Simulation summary

Formula & Space group & Functional & Electronic permittivity in HSE06 \\
\hline
BaSeO3 & P21/m & HSE06, on the structure from r²SCAN+rVV10 & 3.14 \\
Ba2VO4 & P21/c & HSE06, on the structure from r²SCAN+U & 3.70 \\
CrVO4-type VPO4 & - & HSE06, on the structure from r²SCAN+U & 3.46 \\
forsterite (Mg2SiO4) & Pnma & HSE06, on the structure from r²SCAN+U & 2.69 \\
Ba2In2O5 & Ima2 & HSE06, on the structure from r²SCAN+rVV10 & 3.87 \\
triclinic V2NiO6 & - & HSE06, on the structure from r²SCAN+U & 5.03 \\
GaLuO3 & P63cm & HSE06, on the structure from r²SCAN & 3.73 \\
cristobalite-type BAsO4 & - & HSE06, on the structure from r²SCAN & 2.76 \\